Formula	Symmetry	Case	Method	Remark	Result	observed
Zn₅MgO₆	P3m1	Vac_Zn (q = 0) (site 5 of 5), 36 atoms/cell	PBEsol	doubtful: the moment doesn't fit the electron count, so bands are partly filled on this k-mesh	total spin magnetic moment of the cell 1.706 Bohr magnetons; maximum local spin moment 0.311 Bohr magnetons	-
WSSe	R3m	sheet, 2 layers	RPBE	doubtful	valence band maximum below the vacuum level 4.22 eV	-
Pb₂Sn₂P₂BrCl	P2/m	-	PBEsol	-	volume per atom 26.7 A^3/atom	-
MoW₃S₄Se₄	Pmm2	Vac_W (q = 0) (site 1 of 3), 24 atoms/cell	HSE06	doubtful: the moment doesn't fit the electron count, so bands are partly filled on this k-mesh	calculated electronic gap between occupied and empty levels 0.000 eV; total spin magnetic moment of the cell 1.5 Bohr magnetons; maximum local spin moment 0.192 Bohr magnetons	-
ZnSiN₂	P3m1	Znᵢ (q = 0), 36 atoms/cell	PBEsol	-	calculated largest energy gap near the Fermi level 0.683 eV; calculated electronic gap between occupied and empty levels 0.683 eV	-
CrSiTe₃	-	sheet	HSEsol	doubtful: the k-points may have missed a band edge, or a crossing of bands	electron affinity χ 4.05 eV	-
Zn₂MgCdSe₂Te₂	Cmm2	-	r²SCAN	-	electron band mass 0.13 m₀	-
AlBN₂	Cm	Oᵢ (q = 0), 32-atom cell, μi = μi(pure element)	MS2	doubtful: it includes the strain energy of another functional's geometry	formation energy -0.31 eV	-
TiClF(112̄0) surface	P6₃/mmc	slab thickness = 6.1 Å	r²SCAN	-	maximum local spin moment 0.927 Bohr magnetons	-
SnHfS₄	P3m1	Vac_Sn (q = 0), 24 atoms/cell	rev-vdW-DF2	-	calculated largest energy gap near the Fermi level 0.647 eV; calculated electronic gap between occupied and empty levels 0.647 eV	-
PtRbCsCl₆	F4̄3m	-	PBEsol	-	volume per atom 28.2 A^3/atom	-
Hf₃Ge₂	P4/mbm	-	PBE	-	cell length a 7.177 Å; c 3.702 Å	a = 7.06, c = 3.72 Å (U3Si2 type)
TaMoS3Se	P3m1	neutral Mo vacancy, 24-atom cell	PBE+D3(BJ)	-	mean outward relaxation of the nearest neighbours around the defect -0.007 Å; maximum displacement of a host atom from its unrelaxed position 0.112 Å	-
InAlSc₄N₆	C2	-	PBE	-	calculated largest energy gap near the Fermi level 1.081 eV; calculated electronic gap between occupied and empty levels 1.081 eV	-
monoclinic NaOH	P2₁/m	Vac_H (q = 0), 24 atoms/cell	PBEsol	-	total spin magnetic moment of the cell 1 Bohr magnetons	-
PbMg(100) surface	Pmma	slab thickness = 10.7 Å	r2SCAN+rVV10	doubtful: the k-mesh, or the interpolation on it, may be too coarse	density of states N(E) averaged over approximately EF ± 0.2 eV 0.416 states/eV per atom	-
PtSSe	P2₁/m	sheet, 2-layer slab	PBE+D3(BJ)	-	electron affinity χ 4.67 eV	-
GaTi₂As₃	P6̄m2	Vac_As (q = 0) (6-fold site), 24-atom cell, μi = μi(pure element)	r2SCAN+rVV10	doubtful: it includes the strain energy of another functional's geometry	formation energy 3.65 eV	-
Ga₂RbCsS₄	C2	-	r²SCAN	-	volume per atom 30.3 A^3/atom	-
TaVO₄	Cmmm	-	r²SCAN	-	net magnetic moment μ 0.33 μB per atom	-
AlGe2TaO8	I-4m2	-	PBE	doubtful	hole effective mass (harmonic mean over directions) 2.114 m₀	-
hexagonal WO₃(112̄0) surface	P6/mmm	slab thickness = 8.7 Å	PBE	-	mean NN distance 1.920 Å; slab thickness between the outermost nuclei 6.947 Å; shortest interatomic distance 1.857 Å	-
ordered Hf₀.₅Zr₀.₅Cl₄	P2	-	PBE+D3(BJ)	doubtful	volume per atom 27.4 A^3/atom	-
AlIn₂N₂P	Cm	-	LDA	-	ΔEf -0.41 eV atom⁻¹	-
SnAl₂CdSb₄(010) surface	Cm	slab thickness = 9.0 Å	PET-MAD-S 1.6 (machine-learned potential)	-	surface formation energy 0.54 J m-2	-
TaHfSe₄	P2/m	sheet, 2-layer slab	PBEsol	doubtful: the k-mesh, or the interpolation on it, may be too coarse	density of states N(E) averaged over approximately EF ± 0.2 eV 0.391 states/eV per atom	-
WGeSi(001) surface	Cmcm	slab thickness = 7.0 Å	PET-OMat-S (machine-learned potential)	-	surface formation energy 1.70 J m-2	-
PbBr₂	P3̄m1	sheet, 1-layer slab	rev-vdW-DF2	-	mean NN distance 3.058 Å; vertical height h between the lowest and highest atoms 3.407 Å; cell length a 4.398 Å	-
Zn₂CuIrLu₄	R3̄m	-	PBEsol	doubtful	density of states N(E) averaged over approximately EF ± 0.2 eV 0.425 states/eV per atom	-
half-Heusler NiHfSi(110) surface	-	slab thickness = 6.1 Å	PW91	-	work function φ 3.75 eV	-
chloromagnesite (MgCl₂)	-	sheet, 4-layer slab	HSE06@PBE	-	electron affinity χ 1.93 eV	-
ordered In₀.₅Ga₀.₅Se	Cm	sheet, 1-layer slab	PBE+D3(BJ)	doubtful	electron affinity χ 4.24 eV	-